crystal & symmetry & theory & volume [Å³/atom] \\
\hline
CuPaSe$_3$ & Cmcm & r2SCAN & 23 \\
Ni$_2$AuIn$_2$ & P4/mbm & r2SCAN & 16 \\
NaCaY(SO$_4$)$_3$ & R3c & r2SCAN & 15 \\
Ba$_2$Zn$_3$InGa$_4$ & P$\bar{4}$m2 & r2SCAN & 23 \\
Ba$_4$AsSe$_2$I & P2/m & r²SCAN+rVV10 & 38 \\
Ba$_3$AuO & C2/m & r²SCAN+rVV10 & 35 \\
La6TcBr10 & P-1 & r²SCAN+rVV10 & 35 \\
Y$_4$Bi$_3$ & I$\bar{4}$3d & r²SCAN+rVV10 & 29 \\
BiCo3O8 & C2/m & r²SCAN+U & 12 \\
CsYO$_2$ & P6$_3$/mmc & r2SCAN & 18 \\
Y$_2$TaIr$_4$Ga$_3$ & P$\bar{4}$m2 & r2SCAN & 18 \\
Fe$_3$Ni$_5$ & Cmmm & r2SCAN & 11 \\
LaZr$_2$Rh$_2$ & I4/mmm & r2SCAN & 23 \\
Cs$_2$SrBr$_3$Cl & Immm & r²SCAN+rVV10 & 42 \\
TiNbMo & P3m1 & r2SCAN & 17 \\
ZrTiFe$_4$ & P$\bar{3}$m1 & r2SCAN & 14 \\